Calculated properties

Crystal  Symmetry  System  Method  Remark  Theoretical lowest direct band-gap energy E_dir [eV]  experimental value
rhombohedral Sc2O3  R3m  +2.4% uniaxial strain along [11-20], other dimensions held  DFT-PBE  -  3.471  unstrained Sc2O3 (cubic, Ia-3): band gap = 6.0 eV
MoS2  -  sheet, -1.6% biaxial strain in its plane  GLLB-SC  -  2.772  -
rhombohedral Sb2SSeTe  R3m  -2.25% biaxial strain in the (0001) plane, other dimensions held  PBE0  doubtful: the step to a band edge, which was taken from another method's bands, may not hold here  0.742  -
B1 RbBr  -  -  PBE+SOC  -  4.035  band gap = 7.4 eV (rocksalt)